gaseous CrO(OH)(OiPr) (name: hydroxo(isopropoxo)oxochromium) was studied in ωB97M-V//ωB97X-D3(BJ) (remark: not checked against measurements), where its adiabatic IP equals 8.77 eV.

Within ωB97M-V//ωB97X-D3(BJ), gaseous SbCl2(NHtBu) (name: (tert-butylamido)dichloroantimony) (remark: not checked against measurements; the ion is at best metastable) is found to have an adiabatic IP of 8.38 eV.

Within CCSD(T)//ωB97X-D3(BJ), gaseous VCl3(NMe2) (name: trichloro(dimethylamido)vanadium) (remark: not checked against measurements; a large triples correction; spin-contaminated; the ion is at best metastable) is found to have an adiabatic IP of 7.95 eV.

Within ωB97M-V//ωB97X-D3(BJ), gaseous La(NMe2)(OH) (name: (dimethylamido)(hydroxo)lanthanum) (remark: not checked against measurements) is found to have an adiabatic IP of 4.63 eV.